DFT results

With DD-PBE0 on HSE06 geometries, we obtain for a defect pair of Ga-site Ca and Ga-site Cd in GaN (charge +1, spin 3/2, about C1 symmetry, nucleus: Ga with 4 N at 1.91 to 1.95 Å, 4.09 Å from the atom with the most spin) (remark: a state with opposed spins is lower; the ground state is unsure) a quadrupole coupling eQVzz/h of ⁶⁹Ga of -9.55 MHz and a net spin on the atom (in its Voronoi cell) of -0.004 electrons.